WC run on MgZn2O3 (Cmc21), (100) surface, 14.6 Å film (remark: doubtful: it includes the strain energy of another functional's geometry) finished: γ_surf = 1.3 J m-2
GGA-PBEsol run on AlInGaN₃ (C2/m) finished: volume per atom = 10 Å^3/atom